Calculated properties

PBEsol on HSE06 geometries run on monoclinic ZrO2, Hf-O pair (Hf_Zr–O_i), charge +1, spin 1/2, about C1 symmetry, nucleus: Zr with 7 O at 2.07 to 2.27 Å, 3.23 Å from the atom with the most spin (remark: this charge is never the stable one) finished: quadrupolar coupling constant of ⁹¹Zr = -14.6 MHz, site spin magnetisation (Voronoi-cell integration) = 0.001 electrons